cubic rubidium cadmium fluoride (No. 221) / DFT (PBEsol) / lowest zone-centre optic mode frequency (negative when imaginary): 54.97 cm^-1 / average high-frequency dielectric constant: 2.455 / long-wavelength index of refraction (isotropic average): 1.567 / extraordinary minus ordinary refractive index: 0.000
cubic potassium tantalate, (001) biaxial strain, ε = +2% / DFT (PBE) / lowest zone-centre optic mode frequency (negative when imaginary): -211.8 cm^-1
β-quartz germanium dioxide / CHGNet 0.3.0 (machine-learned potential) / lowest zone-centre optic mode frequency (negative when imaginary): -76.20 cm^-1
hcp Au (P63/mmc), +3.6% shear strain between [1-100] and [0001] / EAM (force field) / lowest zone-centre optic mode frequency (negative when imaginary): 48.26 cm^-1
WMoTe4, sheet, -1.6% biaxial strain in its plane / PET-OMat-S (machine-learned potential) / lowest zone-centre optic mode frequency (negative when imaginary): 73.28 cm^-1
2H-zinc sulfide, (0001) biaxial strain, ε = +2% / PET-MAD-S 1.6 (machine-learned potential) / lowest zone-centre optic mode frequency (negative when imaginary): 70.13 cm^-1
SrCaNb₂O₆ (No. 123) / MACE-MPA-0 (machine-learned potential) / lowest zone-centre optic mode frequency (negative when imaginary): -124.9 cm^-1
In2SeS, sheet, +1% uniaxial strain in its plane, at right angles to a shortest lattice vector / MACE-MPA-0 (machine-learned potential) / lowest zone-centre optic mode frequency (negative when imaginary): 42.32 cm^-1
Al₂PSb (No. 156) / MACE-MPA-0 (machine-learned potential) / lowest zone-centre optic mode frequency (negative when imaginary): 85.05 cm^-1
MoSi2-type OsAl₂, (001) biaxial strain, ε = +1.6% / DFT (PBE) / lowest zone-centre optic mode frequency (negative when imaginary): 225.9 cm^-1
MgGeN2 (R3m) / PBE+D3 / lowest zone-centre optic mode frequency (negative when imaginary): 133.8 cm^-1
FeNi2 (I4/mmm) / PET-OMat-S (machine-learned potential) / lowest zone-centre optic mode frequency (negative when imaginary): 174.5 cm^-1